{"formula": "monoclinic HfO2", "sg": "P21/c", "case": "Si on Hf's site next to Sn on Hf's site, charge -1, spin 1/2, about C1 symmetry, nucleus: O with 3 Hf at 2.14 to 2.27 Å and 1 Sn at 2.33 Å, 2.33 Å from the atom with the most spin", "xc": "PBEsol on HSE06 geometries", "remark": "this charge is never the stable one", "isotropic ¹⁷O hyperfine coupling a [MHz]": -58.1, "axial ¹⁷O hyperfine coupling b (A∥ = a + 2b) [MHz]": -12.7, "quadrupole coupling eQVzz/h of ¹⁷O [MHz]": 1.13, "net spin on the atom (in its Voronoi cell) [electrons]": 0.099}